{"compound": "HfSn2Se6", "space_group": "C2/m", "method": "vdW-DF-cx", "calculated energy gap [eV]": 0.0}
{"compound": "wurtzite cadmium telluride", "system": "applied [11-20]–[1-100] shear of +4.5%", "method": "AM05", "wavenumber of the lowest-lying optical phonon at the Brillouin zone centre (negative if imaginary) [cm-1]": 28.76}
{"compound": "CaPdAgGa", "space_group": "R3m", "system": "keeping the CaPdCuGa lattice", "method": "r2SCAN", "mean NN distance [angstrom]": 2.682, "average Ag-site bond length (10 nearest neighbors) [angstrom]": 2.873}
{"compound": "K3AuSeS", "space_group": "R3c", "method": "LDA", "electron band mass [m0]": 0.42}
{"compound": "SnFe3Ge2", "space_group": "P6/mmm", "method": "HSE06", "atomic volume [Å³/atom]": 17}
{"compound": "Cs2GeF2Cl4", "space_group": "I4/mmm", "system": "P = 2 GPa", "method": "r2SCAN", "remark": "without LO-TO splitting", "top zone-centre optical mode [cm-1]": 577}
{"compound": "Zr3NiO", "space_group": "Cmcm", "method": "PBEsol+DMFT", "largest lasting magnetic moment of any d shell in the paramagnetic regime [Bohr magnetons]": 0.052, "largest instantaneous d-electron local moment [Bohr magnetons]": 1.059, "quasiparticle mass enhancement 1/Z": 1.058}
{"compound": "CdHfN2", "space_group": "R-3m", "system": "(0001) in-plane biaxial strain of -0.8%", "method": "WC", "E_strain [meV per atom]": 2.255, "avg. in-plane stress (+ = tension) [GPa]": -3.639}